Simulation summary

crystal & space group & system & lab value & functional & remark & result \\
\hline
Ta3TiMo2 & P4/mmm, tetragonal & - & - & DFT (r2SCAN) & - & ρ 12.77 g cm⁻³; ⟨d_NN⟩ 2.771 Å; a 3.228 Å; lattice constant c 9.771 Å; average of the 8 shortest interatomic distances from the Ti site 2.870 Å \\
L12 trinickel aluminide & - & (001) biaxial strain, ε = +1.6% & unstrained Ni3Al (Pm-3m): density 7.5 g/cm³ & DFT (r2SCAN) & - & ρ 7.602 g cm⁻³; ⟨d_NN⟩ 2.489 Å; shortest Ni–neighbor distance in the first coordination shell 2.489 Å; longest Ni bond length in the first coordination shell 2.533 Å; out-of-plane strain ε_⊥ for the (001) orientation -1.987 % \\
BeHg4S4Se & R3m & - & - & DFT (r2SCAN) & - & ρ 6.979 g cm⁻³; ⟨d_NN⟩ 2.414 Å; a 4.040 Å; lattice constant c 51.44 Å; average of the 4 shortest interatomic distances from the Hg site 2.566 Å \\
Ta2Ru3 & I4/mmm, tetragonal & - & - & DFT (r2SCAN) & - & ρ 14.15 g cm⁻³; ⟨d_NN⟩ 2.624 Å; a 3.163 Å; lattice constant c 15.60 Å; average of the 8 shortest interatomic distances from the Ta site 2.682 Å \\
Li12Bi3Sb & Pm-3m, cubic & - & - & DFT-PBEsol & - & ρ 4.792 g cm⁻³; ⟨d_NN⟩ 2.848 Å; a 6.606 Å; mean nearest-neighbour (NN) distance of antimony for a coordination number of 8 2.834 Å; mean nearest-neighbour (NN) distance of bismuth for a coordination number of 8 2.869 Å \\
ZrTiMo2S8 & Cm, monoclinic & - & - & r2SCAN+D3(BJ) & - & ρ 4.279 g cm⁻³; ⟨d_NN⟩ 2.417 Å; a 11.59 Å; b-axis lattice constant 6.568 Å; lattice constant c 7.156 Å; angle between the a and c axes of the conventional cell 123.2 deg \\
AlNi3Pt4 & I4/mmm, tetragonal & - & - & DFT (r2SCAN) & - & ρ 15.31 g cm⁻³; ⟨d_NN⟩ 2.628 Å; a 5.483 Å; lattice constant c 7.096 Å; mean nearest-neighbour (NN) distance of nickel for a coordination number of 12 2.666 Å; mean nearest-neighbour (NN) distance of aluminum for a coordination number of 12 2.666 Å \\
Pt4Ge4Te3S & R3, rhombohedral & - & - & DFT (r2SCAN) & - & ρ 10.29 g cm⁻³; ⟨d_NN⟩ 2.522 Å; a 8.745 Å; lattice constant c 10.87 Å; mean nearest-neighbour (NN) distance of tellurium for a coordination number of 4 2.660 Å; mean nearest-neighbour (NN) distance of sulfur for a coordination number of 4 2.571 Å \\
Zr3NbN2 & Amm2 & - & - & DFT (r2SCAN) & - & ρ 7.076 g cm⁻³; ⟨d_NN⟩ 2.210 Å; a 3.254 Å; b-axis lattice constant 7.657 Å; lattice constant c 7.432 Å; average of the 3 shortest interatomic distances from the Nb site 2.183 Å \\
Ba2SnF8 & C2/m & - & - & DFT (r2SCAN) & - & ρ 4.481 g cm⁻³; ⟨d_NN⟩ 2.188 Å; a 10.74 Å; b-axis lattice constant 8.048 Å; lattice constant c 4.951 Å; angle between the a and c axes of the conventional cell 109.1 deg \\
chromium(II) oxide & P42/mmc, tetragonal & - & - & DFT-PBEsol & not the ground state & ρ 5.038 g cm⁻³; ⟨d_NN⟩ 1.956 Å; a 2.960 Å; lattice constant c 5.117 Å; average of the 4 shortest interatomic distances from the Cr site 1.956 Å \\
AgInSnTe3Se & P1, triclinic & - & - & hybrid DFT (HSE06) & - & ρ 5.638 g cm⁻³; ⟨d_NN⟩ 2.683 Å; a 6.227 Å; b-axis lattice constant 6.279 Å; lattice constant c 7.426 Å; mean nearest-neighbour (NN) distance of tellurium for a coordination number of 3 2.800 Å \\
Cu2CdGeSeSTe2 & Cm, monoclinic & - & - & DFT (r2SCAN) & - & ρ 5.662 g cm⁻³; ⟨d_NN⟩ 2.419 Å; a 8.340 Å; b-axis lattice constant 8.396 Å; lattice constant c 7.023 Å; angle between the a and c axes of the conventional cell 126.0 deg \\
VN & P-62m & - & VN (cubic, Fm-3m): density 6.11 g/cm³ & DFT (r2SCAN) & - & ρ 5.868 g cm⁻³; ⟨d_NN⟩ 1.920 Å; a 4.885 Å; lattice constant c 2.668 Å; mean radius of the first coordination shell around the vanadium site 1.993 Å \\
Zr3Pt2 & P-3m1, trigonal & - & - & DFT (r2SCAN) & - & ρ 10.18 g cm⁻³; ⟨d_NN⟩ 2.760 Å; a 4.548 Å; lattice constant c 6.042 Å; mean radius of the first coordination shell around the zirconium site 3.062 Å \\
Y2CuTe & R3m, rhombohedral & - & - & DFT (r2SCAN) & - & ρ 5.718 g cm⁻³; ⟨d_NN⟩ 2.919 Å; a 4.173 Å; lattice constant c 21.32 Å; average of the 6 shortest interatomic distances from the Cu site 2.846 Å \\
ScSb & P63/mmc & - & - & DFT (r2SCAN) & - & ρ 4.410 g cm⁻³; ⟨d_NN⟩ 2.887 Å; a 5.001 Å; lattice constant c 5.796 Å; average of the 4 shortest interatomic distances from the Sc site 2.890 Å \\
PdNb2Te6 & C2/m, monoclinic & - & - & r2SCAN+rVV10 & - & ρ 7.151 g cm⁻³; ⟨d_NN⟩ 2.718 Å; a 13.74 Å; b-axis lattice constant 3.574 Å; lattice constant c 11.25 Å; angle between the a and c axes of the conventional cell 117.3 deg \\
BeZn2S2Se & P3m1, trigonal & - & - & DFT (r2SCAN) & - & ρ 4.147 g cm⁻³; ⟨d_NN⟩ 2.242 Å; a 3.759 Å; lattice constant c 9.257 Å; average of the 4 shortest interatomic distances from the Be site 2.214 Å \\
Mg4AuIn & I422, tetragonal & - & - & DFT (r2SCAN) & - & ρ 5.219 g cm⁻³; ⟨d_NN⟩ 2.874 Å; a 6.821 Å; lattice constant c 5.594 Å; average of the 10 shortest interatomic distances from the In site 2.889 Å \\
GaAl4N2Sb3 & I-4m2, tetragonal & - & - & DFT (r2SCAN) & - & ρ 4.874 g cm⁻³; ⟨d_NN⟩ 2.227 Å; a 3.666 Å; lattice constant c 28.94 Å; average of the 4 shortest interatomic distances from the Sb site 2.643 Å \\
Ta4Mo3 & R-3m, rhombohedral & - & - & DFT (r2SCAN) & - & ρ 14.25 g cm⁻³; ⟨d_NN⟩ 2.742 Å; a 4.548 Å; lattice constant c 19.73 Å; average of the 14 shortest interatomic distances from the Ta site 2.984 Å \\
LuAu4 & I4/mmm, tetragonal & - & - & DFT-PBEsol & - & ρ 16.58 g cm⁻³; ⟨d_NN⟩ 2.750 Å; a 6.583 Å; lattice constant c 4.451 Å; average of the 8 shortest interatomic distances from the Lu site 2.954 Å \\
ordered Rb0.5Li2.5Bi & P3m1, trigonal & - & - & hybrid DFT (HSE06) & - & ρ 4.091 g cm⁻³; ⟨d_NN⟩ 2.855 Å; a 4.834 Å; lattice constant c 10.79 Å; average of the 11 shortest interatomic distances from the Rb site 3.894 Å \\
LuAlWO6 & P312, trigonal & - & - & DFT (r2SCAN) & - & ρ 7.790 g cm⁻³; ⟨d_NN⟩ 1.942 Å; a 4.990 Å; lattice constant c 4.763 Å; average of the 6 shortest interatomic distances from the Lu site 2.246 Å \\
Mg2BeHg3Te6 & P3m1 & - & - & DFT (r2SCAN) & - & ρ 6.005 g cm⁻³; ⟨d_NN⟩ 2.730 Å; a 4.519 Å; lattice constant c 22.29 Å; average of the 4 shortest interatomic distances from the Hg site 2.817 Å \\
V6PtMg & Pm-3, cubic & - & - & DFT (r2SCAN) & - & ρ 7.791 g cm⁻³; ⟨d_NN⟩ 2.445 Å; a 4.819 Å; average of the 12 shortest interatomic distances from the Mg site 2.705 Å \\
RbRaF6 & Pm-3, cubic & +1% axial strain in the [001] direction & - & DFT (r2SCAN) & - & ρ 5.029 g cm⁻³; ⟨d_NN⟩ 2.260 Å; shortest Ra–neighbor distance in the first coordination shell 2.786 Å; longest Ra bond length in the first coordination shell 2.807 Å; mean strain normal to the load axis -0.368 % \\
Ba2SrSb2AsP3 & Cm, monoclinic & - & - & DFT (r2SCAN) & - & ρ 4.847 g cm⁻³; ⟨d_NN⟩ 2.759 Å; a 16.25 Å; b-axis lattice constant 4.666 Å; lattice constant c 7.073 Å; angle between the a and c axes of the conventional cell 98.69 deg \\
K6Au4BrCl & I4/mmm, tetragonal & - & - & DFT (r2SCAN) & - & ρ 5.250 g cm⁻³; ⟨d_NN⟩ 3.361 Å; a 5.506 Å; lattice constant c 23.74 Å; mean radius of the first coordination shell around the potassium site 3.561 Å \\
Ba8SiGe3O16 & Pm, monoclinic & - & - & hybrid DFT (HSE06) & - & ρ 5.659 g cm⁻³; ⟨d_NN⟩ 1.978 Å; a 7.559 Å; b-axis lattice constant 5.910 Å; lattice constant c 10.51 Å; angle between the a and c axes of the conventional cell 90.11 deg \\
spinel Sn3N4 & Fd-3m & - & density 7.42 g/cm³ (γ, spinel) & DFT (r2SCAN) & - & ρ 7.419 g cm⁻³; ⟨d_NN⟩ 2.121 Å; mean radius of the first coordination shell around the tin site 2.160 Å \\